{"formula": "monoclinic ZrO2", "sg": "P21/c", "case": "Ge on Zr's site next to Ge on Zr's site, charge +1, spin 1/2, about Ci symmetry, nucleus: Zr with 7 O at 2.03 to 2.44 Å, 3.92 Å from the atom with the most spin, mean of 2 alike", "xc": "HSE06", "remark": "the isotropic part is numerically unsure by about 3 MHz; the isotropic part lacks core polarization", "isotropic ⁹¹Zr HFCC [MHz]": -1.36}